DFT results

| crystal | space group | method | result |
|---|---|---|---|
| B4 Mo2 Zr1 | Immm, #71 | DFT (r2SCAN) | CIELAB lightness L* 79; CIELAB a* 3; CIE b* 6; chroma in the CIE L*a*b* colour space 7 |
| H4 Ni1 Sr2 | Pmmn, #59 | DFT (r2SCAN) | formation energy from the elements -0.5 eV per atom |
| Co1 Pt1 Si4 Y2 | Amm2, #38 | DFT (r2SCAN) | per-atom electron population of the occupied Si(3p) states 2.9; centroid of the occupied Si 3p PDOS (EF = 0) -3.87 eV |
| BaZnSe2 | Pmc21 | r2SCAN+rVV10 | energy above the convex hull 94 meV atom⁻¹; E_coh 3.86 eV per atom; D_calc 5.20 g/cc |